Computed values

hybrid DFT (HSE06) predicts that La2NiZnC (P4/mmm) has a lowest q = 0 optical phonon frequency ν_opt (minus sign if imaginary) of 34.42 1/cm.
DFT (LDA) gives KHS (P2_1/m) (remark: doubtful: it relaxed to a cell whose proportions differ from the given one's by over 8%) a lowest q = 0 optical phonon frequency ν_opt (minus sign if imaginary) of 56.37 1/cm.
MACE-MPA-0+D3(BJ) (machine-learned potential) gives Hf2TiSiC4 (P3m1) (remark: doubtful: it relaxed to a cell whose proportions differ from the given one's by over 8%) a lowest q = 0 optical phonon frequency ν_opt (minus sign if imaginary) of 60.32 1/cm.
SevenNet-l3i5 (machine-learned potential) predicts that Pt2Pd3 (I4/mmm) (ε_biax = +1.5% in the (110) plane) has a lowest q = 0 optical phonon frequency ν_opt (minus sign if imaginary) of 54.49 1/cm.
rVV10 predicts that HgF (I4/mmm) has a lowest q = 0 optical phonon frequency ν_opt (minus sign if imaginary) of 43.02 1/cm.
DFT (PBEsol) predicts that Na3In3SeS5 (P31m) (at 2 gigapascals) has a lowest q = 0 optical phonon frequency ν_opt (minus sign if imaginary) of 83.77 1/cm.
PET-OMat-S (machine-learned potential) predicts that BaCuGe3 (I4mm) has a lowest q = 0 optical phonon frequency ν_opt (minus sign if imaginary) of 90.42 1/cm.
hybrid DFT (HSE06) gives TaNbMo2 (C2/m) a lowest q = 0 optical phonon frequency ν_opt (minus sign if imaginary) of 148.8 1/cm.
hybrid DFT (HSE06) predicts that L10 VIr (P4/mmm) has a lowest q = 0 optical phonon frequency ν_opt (minus sign if imaginary) of 179.0 1/cm.
PET-OMat-S (machine-learned potential) predicts that B2PSb (C2/m) has a lowest q = 0 optical phonon frequency ν_opt (minus sign if imaginary) of -154.5 1/cm.
MACE-MPA-0 (machine-learned potential) predicts that ScTiNi4Al2 (P4/mmm) has a lowest q = 0 optical phonon frequency ν_opt (minus sign if imaginary) of 87.58 1/cm.
PET-MAD-S 1.6 (machine-learned potential) gives Ca3ZnAg2 (P4/mmm) a lowest q = 0 optical phonon frequency ν_opt (minus sign if imaginary) of 65.62 1/cm.